Computed values

Within DFT-HSE06, C_O–H_i in monoclinic HfO2 in P21/c, monoclinic (charge 0, spin 1/2, on the O site with 3 Hf at a mean 2.08 Å, about C1 symmetry) (remark: this charge is never the stable one) is found to have a summed spin population Σρ(C) of 0.69 electrons, a summed spin population Σρ(H) of 0.06 electrons, a summed spin population Σρ(Hf) of 0.08 electrons and a summed spin population Σρ(O) of 0.17 electrons.

C_O–Mg_Si in alpha-quartz O2Si (charge -1, spin 1/2, about C1 symmetry) was studied in DD-PBE0 on HSE06 geometries, where its summed spin population Σρ(C) equals 0.77 electrons, its summed spin population Σρ(Mg) equals 0.00 electrons, its summed spin population Σρ(O) equals 0.16 electrons and its summed spin population Σρ(Si) equals 0.07 electrons.

Cl_C–V_Si in 4H-CSi in P63mc, hexagonal (4H polytype, charge +2, spin 3/2, on the hexagonal site of Si and the quasi-cubic site of C, about Cs symmetry) was studied in DFT-HSE06 (remark: a state with opposed spins is lower; the ground state is unsure), where its summed spin population Σρ(C) equals 2.78 electrons, its summed spin population Σρ(Cl) equals 0.06 electrons and its summed spin population Σρ(Si) equals 0.16 electrons.

A Ti_C center in cubic diamond (C) (charge -1, spin 1/2, about D2d symmetry) was studied in r2SCAN on HSE06 geometries, where its summed spin population Σρ(C) equals 0.35 electrons and its summed spin population Σρ(Ti) equals 0.66 electrons.

Within DFT-HSE06, C_N–H_i in N2OSi2 in Cmc21, orthorhombic (charge -1, spin 1/2, about C1 symmetry) (remark: this charge is never the stable one) is found to have a summed spin population Σρ(C) of 0.35 electrons, a summed spin population Σρ(H) of 0.36 electrons, a summed spin population Σρ(N) of 0.09 electrons, a summed spin population Σρ(O) of 0.07 electrons and a summed spin population Σρ(Si) of 0.13 electrons.

C_Si–Sb_Si in diamond cubic Si in Fd-3m, cubic (charge 0, spin 1/2, about C3v symmetry) was studied in PBEsol on HSE06 geometries, where its summed spin population Σρ(C) equals 0.21 electrons, its summed spin population Σρ(Sb) equals 0.11 electrons and its summed spin population Σρ(Si) equals 0.68 electrons.

Within DFT-HSE06, C_Si–V_N in β-N4Si3 (charge 0, spin 1/2, on the N site with 3 Si at a mean 1.73 Å, about Cs symmetry) is found to have a summed spin population Σρ(C) of 0.62 electrons, a summed spin population Σρ(N) of 0.25 electrons and a summed spin population Σρ(Si) of 0.12 electrons.